Computed values

Q: What does Stillinger-Weber (force field) give for Zn2SeS (#115)?
A: The shear modulus (Hill average) is 35.23 GPa, the Young's modulus (Hill average) is 92.76 GPa, the elastic constant C11 is 122.0 GPa, the elastic constant C12 is 55.13 GPa, the elastic constant C13 is 69.56 GPa and the elastic constant C33 is 127.8 GPa.